DFT results

crystal & space group & system & theory & remark & result \\
\hline
W2S3Se & P21/m & sheet, 1 layer & r2SCAN+D3(BJ) & doubtful & electron affinity χ 4.0 eV \\
diindium selenide & - & (001)-oriented film, with a thickness of about 9 Å & GGA-PBEsol & - & work function φ 4.0 eV \\
Pt4NiRh3Ag & #42 & - & PET-OMat-S (machine-learned potential) & - & formation enthalpy 0.1 eV/atom \\
Co9B2Si4 & #121 & - & HSE & - & electronic DOS in a window of about ±0.4 eV centered on the Fermi energy 0.188 states/eV per atom; degree of spin polarisation around E_F 29.77 %; largest local spin magnetic moment μ_spin 1.104 μ_B \\
GdPd2Si2 & Fmmm & - & HSE & - & average volume per atom 17 Å³/atom \\
Ni2FeCa4C5 & #12 & - & GGA-PBEsol & not the ground state & computed bandgap energy 0.0 eV \\
ordered Sn0.125Ge0.875Se0.875Te0.125 & #6 & neutral germanium vacancy (VGe) (site 3 of 7), 32 atoms per supercell, pure elements as reference & rVV10 & doubtful: the cells may differ in a second way, such as a distortion that only some of them made, so their differences needn't come from the stated change & E_form 1.1 eV \\
Y3Sc5N8 & Cm & C substituting for N (site 4 of 8), 1 in 16 & r2SCAN+SOC & - & computed electronic gap between occupied and empty levels 0.000 eV \\
Al4Mn5Ta & #123 & (110)-oriented surface, 8.4 Å thick layer & HSE & doubtful: it includes the strain energy of another functional's geometry & γ_surf 1.3 J/m2 \\
AlRu3Nb2 & #123 & neutral ruthenium vacancy (VRu) (8-fold site), supercell of 24 atoms & r²SCAN & - & average outward breathing displacement of the defect's nearest neighbours -0.061 angstrom; largest displacement of a host atom 0.095 angstrom \\
MoCsO3 & #11 & (001)-oriented surface, 14.2 Å thick layer & HSE & - & largest local spin magnetic moment μ_spin 0.911 μ_B \\
Mo3V8Ti & #156 & tantalum-on-molybdenum substitution (Ta_Mo) (next to 3 Mo, 1 Ti and 12 V), 1 out of 9 & SevenNet-l3i5 (machine-learned potential) & - & substitution energy -0.2 eV \\
Cr2CaSe4 & #10 & neutral interstitial hydrogen atom (H_i), supercell of 28 atoms & DFT-LDA & doubtful: the moment doesn't fit the electron count, so bands are partly filled on this k-mesh & total magnetic moment per cell 24.06 μ_B; largest local spin magnetic moment μ_spin 3.276 μ_B \\
wolframite-type MgMoO4 & P2/c & V substituting for Mo, 1 in 4 & r²SCAN & - & lattice parameter along the a axis 4.642 angstrom; lattice parameter b 5.687 angstrom; unit cell dimension c 4.878 angstrom; average nearest-neighbor distance at the 4-coordinate dopant site 1.790 angstrom; change in average atomic volume -1.186 % \\
Bi3SbS2Te4 & #6 & phosphorus-on-antimony substitution (PSb), 1 out of 4 & SCAN & doubtful: it includes the strain energy of another functional's geometry & substitution energy 0.6 eV \\
Pt2SnBi & Pmmn & (001) surface, 14.8 Å film & WC & - & work function φ 4.1 eV \\
In2Pt8Ni3Fe3 & #42 & - & GGA-PBEsol & - & average volume per atom 14 Å³/atom \\
GaCuMn & #189 & aluminum-on-gallium substitution (AlGa), 1 out of 9 & GGA-PBEsol & - & electronic DOS in a window of about ±0.4 eV centered on the Fermi energy 0.570 states/eV per atom; degree of spin polarisation around E_F -39.15 %; total magnetic moment per cell 27.11 μ_B; largest local spin magnetic moment μ_spin 3.031 μ_B \\
SnGeSe3 & #162 & aluminum-on-tin substitution (AlSn), 1 out of 6 & HSE & - & electronic DOS in a window of about ±0.4 eV centered on the Fermi energy 0.244 states/eV per atom \\
In4N3P & P3m1 & neutral In vacancy (site 4 of 4), 32-atom cell, from the pure elements & PET-OMat-S (machine-learned potential) & - & E_form 4.2 eV \\
Nb2CrMn & Fm-3m & neutral Nb-on-Cr antisite, 32-atom cell, from the pure elements & SevenNet-l3i5 (machine-learned potential) & - & E_form 0.4 eV \\
SnPbLa2O6 & #146 & - & HSE & - & computed widest DOS gap near the Fermi level E_F 3.804 eV; computed electronic gap between occupied and empty levels 3.804 eV \\
Al5Ru6Mo & #71 & - & HSE & - & electronic DOS in a window of about ±0.4 eV centered on the Fermi energy 0.301 states/eV per atom \\
Sr2FeTaO6 & P21/c & (010) surface, 11.2 Å film & r²SCAN & not the ground state & γ_surf 1.3 J/m2 \\
Pt8LaCa3 & #1 & neutral calcium vacancy (VCa) (next to 3 Ca, 1 La and 12 Pt), supercell of 36 atoms & vdW-DF-cx & - & electronic DOS in a window of about ±0.4 eV centered on the Fermi energy 0.570 states/eV per atom \\
CuSr & #166 & (11-20)-oriented surface, 6.4 Å thick layer & optB88-vdW & - & electronic DOS in a window of about ±0.2 eV centered on the Fermi energy 0.626 states/eV per atom \\
Ti2W & I4/mmm & (110) surface, 9.0 Å film & r²SCAN & - & mean NN distance 2.602 angstrom; film thickness t from the outermost nuclear positions 6.623 angstrom; separation of the closest pair of atoms 2.552 angstrom \\
In4Al4P5Sb3 & Pm & neutral Al vacancy (site 1 of 4), 64-atom cell & AM05 & - & computed widest DOS gap near the Fermi level E_F 0.490 eV; computed electronic gap between occupied and empty levels 0.000 eV \\
ordered LaTe0.75S0.25 & #166 & (11-20)-oriented surface, 8.7 Å thick layer & r2SCAN+rVV10 & - & electronic DOS in a window of about ±0.2 eV centered on the Fermi energy 0.711 states/eV per atom \\
indium gallium zinc oxide & #160 & selenium-on-gallium substitution (SeGa), 1 out of 4 & GGA-PBEsol & - & total magnetic moment per cell 0.999 μ_B; largest local spin magnetic moment μ_spin 0.399 μ_B \\
TiIrSi & P31m & neutral Ti vacancy, 27-atom cell, from the pure elements & SevenNet-l3i5 (machine-learned potential) & - & E_form 2.2 eV \\
TaTiGe & #139 & neutral titanium vacancy (VTi), 30 atoms per supercell, pure elements as reference & GGA-PBEsol & - & E_form 3.5 eV \\